With r²SCAN+rVV10, we obtain for a regular Sn-Al bond with added 2 H near the interface of amorphous Al2O3 on SnO(001) (SnO side of interface 1, d = 0.7 Å) (remark: one site in one model; the passivant doesn't stay bonded at the defect; the defect moves or rebonds away from this site; not checked against measurements) a binding energy (positive if bound) relative to 2 separate atoms of interstitial H 5.3 Å into the SnO (Fermi level at the VBM of SnO) of 2.42 eV, a binding energy (positive if bound) relative to 2 separate atoms of interstitial H 5.3 Å into the SnO (Fermi level at mid-gap of SnO) of 2.42 eV and a binding energy (positive if bound) relative to 2 separate atoms of interstitial H 5.3 Å into the SnO (Fermi level at the CBM of SnO) of 2.42 eV.